crystal  space group  case  method  cell volume per atom [Å^3/atom]
Al5BN6  P31m  +1% uniaxial strain along [0001]  r2SCAN  9.6